compound  symmetry  method  result
Ba5PtAs2O  No. 36  r2SCAN+rVV10  hydrostatic bulk modulus 28.8 GPa
SrPb2CrCl8  P2/m  r2SCAN+U+rVV10  field gradient Vzz (Sr) 6.05 ×10²¹ V/m²; field gradient's asymmetry (Sr) 0.16; quadrupole coupling size (Sr) 44.6 MHz; highest NQR line (Sr) 7.42 MHz; field gradient Vzz (Pb) 11.5 ×10²¹ V/m²; field gradient's asymmetry (Pb) 0.42
Ca2LaN2  R-3m  r2SCAN+rVV10  elastic constant (C11) 137 GPa; elastic constant (C12) 39.6 GPa; elastic constant (C13) 13.2 GPa; elastic constant (C33) 74.9 GPa; elastic constant (C44) 2.3 GPa; elastic constant (C14) -1.5 GPa
LaY2Ni9  No. 166  DFT-r2SCAN  volume 14 Å³ per atom